Calculated properties

rev-vdW-DF2 run on (1 1 0) Mo8Ta3 surface [C2/m, monoclinic], film thickness 8.3 Å finished: DOS within ~0.2 eV of EF = 0.808 states/eV per atom
DFT (PBEsol) run on ZrScSi [P4/nmm, tetragonal] finished: DOS within ~0.2 eV of EF = 0.812 states/eV per atom, isotropic shear modulus μ (Hill approximation) = 45.58 GPa, aggregate Young's modulus Y (VRH) = 118.4 GPa, stiffness matrix element C11 = 129.2 GPa, stiffness matrix element C12 = 86.24 GPa, stiffness matrix element C13 = 60.04 GPa
HSE06 hybrid DFT run on (1 0 0) ZnPdIrCa2 surface [Imm2, orthorhombic], film thickness 8.3 Å (remark: doubtful) finished: DOS within ~0.2 eV of EF = 0.260 states/eV per atom
DFT-LDA run on (0 0 1) Zn3Ir2Ca3 surface [Cmcm, orthorhombic], film thickness 22.2 Å finished: DOS within ~0.2 eV of EF = 0.302 states/eV per atom
HSE06 hybrid DFT run on (1 0 1) Pd3Mn2 surface [I4/mmm, tetragonal], film thickness 9.0 Å (remark: not the ground state) finished: DOS within ~0.2 eV of EF = 0.270 states/eV per atom, spin polarization ratio near the Fermi energy = -17.08 %, maximum local spin moment = 4.533 Bohr magnetons
vdW-DF-cx run on Au2Ag3 [C2/m] finished: DOS within ~0.2 eV of EF = 0.256 states/eV per atom
r2SCAN meta-GGA run on (1 1 0) AlAgAu2 surface [P4/mmm, tetragonal], film thickness 6.6 Å (remark: doubtful) finished: DOS within ~0.2 eV of EF = 0.270 states/eV per atom
DFT (PBEsol) run on (1 0 0) NbTiGe2Si2 surface [C2, monoclinic], film thickness 6.4 Å finished: DOS within ~0.2 eV of EF = 0.568 states/eV per atom
r2SCAN meta-GGA run on In3CuPd2La3 [P-62m, hexagonal] finished: DOS within ~0.2 eV of EF = 0.634 states/eV per atom
r2SCAN meta-GGA run on (1 1 0) AuPd4Sc5 surface [P4/mmm, tetragonal], film thickness 9.2 Å finished: DOS within ~0.2 eV of EF = 0.645 states/eV per atom
r²SCAN+D3(BJ) run on Mg3Sc4Cu [P4/mmm], (110) surface, 9.2 Å film (remark: doubtful) finished: DOS within ~0.2 eV of EF = 1.183 states/eV per atom
DFT-LDA run on U2Co2Al [P4/mbm], (100) surface, 7.0 Å film finished: DOS within ~0.2 eV of EF = 2.266 states/eV per atom, spin polarization ratio near the Fermi energy = 49.70 %, maximum local spin moment = 1.655 Bohr magnetons